ZrGe (Pm-3m) by r2SCAN -> degree of current spin polarization (negative when minority-spin dominated) 0.00 %, smallest unscreened plasma frequency for any polarisation direction 5.49 eV, maximum directional plasma frequency ωp,max 5.49 eV, bulk resistivity times mean free path, ρ0λ 7.3 10⁻¹⁶ Ω m², best-axis ρλ product 7.3 10⁻¹⁶ Ω m², worst-axis ρλ product 7.3 10⁻¹⁶ Ω m²
3R-CuAlO₂ by full matrix elements in PBEsol, on HSE06's bands -> mobility of electrons from a full-matrix-element calculation 150 cm²/(V s)